DFT results

InGaZnO4 in a low-density amorphous state at 5.24 g/cm³, O atom (bonded to 2 In, 1 Ga and 1 Zn; 3.32 Å from the defect) at interstitial H (charge -1; as a hydroxyl; nearest metals Ga at 2.5 Å, In at 2.6 Å, In at 2.9 Å, Ga at 2.9 Å and In at 3.0 Å) by HSE06 on r²SCAN geometries (remark: such values missed their lab check; a learned potential made the glass; metals trap two of the electrons, and in HSE06 such forms are almost never as stable as charge +1; includes a lasting rearrangement of the glass) → C_Q (e²qQ/h) of ¹⁷O 2.33 MHz